Computed values

r2SCAN+rVV10 predicts that the etch step (*Si)Si(OH)3 + H2O(g) → *SiH + Si(OH)4(g) (H2O breaking the last Si-Si back bond; once the site has reacted with 2 H2O) on (100) surface of Si0.5Ge0.5 in the 2×1 reconstruction with one H at each end of every dimer (site: Si, initial bonds (Å): O 1.63, O 1.64, O 1.64, Si 2.35, bond broken: 2.35 Å, cell area: 1.22 nm²) (remark: may include the relief of strain in an etched pit; one random arrangement of the alloy) has a change in the cell's outward dipole (after the step, with any gaseous product gone, from the surface before the step) of 0.06 e Å. r2SCAN+rVV10 gives the etch step (*Si)3SiH + Br(g) → (*Si)3Si• + HBr(g) (Br• taking H) on Si(111) surface with each topmost Si atom bonded to one H atom (periodic slab with a lateral area of 1.15 nm²) a change in the cell's outward dipole (after the step, with any gaseous product gone, from the surface before the step) of -0.01 e Å. r2SCAN+rVV10 gives the etch step (*O)SiF3 + HF(g) + NH3(g) → *OH + NH3(g) + SiF4(g) (HF breaking the last Si-O back bond, with NH3 as the proton's relay; once the site has reacted with 1 HF) on α-quartz SiO2(0001) with 9.7 F per nm² (1.44 nm² cell) a change in the cell's outward dipole (after the step, with any gaseous product gone, from the surface before the step) of 0.13 e Å. r2SCAN+rVV10 gives the etch step (*Ge)SiF3 + HCl(g) → *GeH + SiClF3(g) (HCl breaking the last Si-Ge back bond) on Ge(111) surface with each topmost Ge atom bonded to one H atom (periodic slab with a lateral area of 1.25 nm²) a change in the cell's outward dipole (at the transition state, from the surface before the step) of -0.25 e Å, a Hirshfeld charge of the reacting Ge atom (at the transition state) of 0.05 e, a Hirshfeld charge of the reacting Si atom (at the transition state) of 0.50 e, a Hirshfeld charge of the reacting Cl atom (at the transition state) of -0.16 e, a Hirshfeld charge of the reacting H atom (at the transition state) of -0.02 e and a change in the cell's outward dipole (after the step, with any gaseous product gone, from the surface before the step) of 0.27 e Å.